Crystal	Case	Functional	Remark	Result
Ta segregated at the Σ9 (221)[1-10] symmetric tilt grain boundary in bcc Mo	0.89 nm² per solute atom	r2SCAN	not checked against measurements	free-surface segregation energy from a substitutional site in bulk Mo (negative if bound) (solute left where the cleavage finds it) 0.03 eV
fluorine at the coincidence-lattice interface of molybdenum (110) with the nitrogen-terminated (0001) face of WC-type TaN	1.05 nm² of interface per solute atom, surface cell ratio 15:14, relative rotation 0.4°, residual TaN strain 1.4% / -0.7%	r2SCAN	not checked against measurements; an idealized interface, with no sites tried inside the TaN; the fracture surfaces are metastable; the host has moments that may be an artifact	free-surface segregation energy from a substitutional site in bulk Mo (negative if bound) (solute on the TaN fracture surface) -6.70 eV
Re at the coincidence interface of Mo(110) with β-Si3N4(0001)	one solute atom per 1.05 nm², matched at 15:2 surface cells, rotated by 19.5°, Si3N4 strained by 3.6% and 1.5%	r2SCAN	not checked against measurements; an idealized interface, with no sites tried inside the Si3N4; the fracture surfaces are metastable; may not be fully relaxed	free-surface segregation energy from a substitutional site in bulk Mo (negative if bound) (solute on the Mo fracture surface) -0.01 eV
tungsten segregated at the Mo(110)∥TiN(001) coincidence interface	0.84 nm² of interface per solute atom, surface cell ratio 12:10, relative rotation 26.2°, residual TiN strain -1.9% / -4.1%	r2SCAN	not checked against measurements; an idealized interface, with no sites tried inside the TiN; the fracture surfaces are metastable	free-surface segregation energy from a substitutional site in bulk Mo (negative if bound) (solute on the TiN fracture surface) 5.38 eV
S-segregated Mo(110)/Ru(0001) coincidence interface	solute coverage 1 atom per 1.05 nm², 15:16 coincidence cell, 24.7° rotation, Ru strained 3% and 0.9%	r2SCAN	not checked against measurements; an idealized interface, with no sites tried inside the Ru	free-surface segregation energy from a substitutional site in bulk Mo (negative if bound) (solute on the Ru fracture surface) -4.34 eV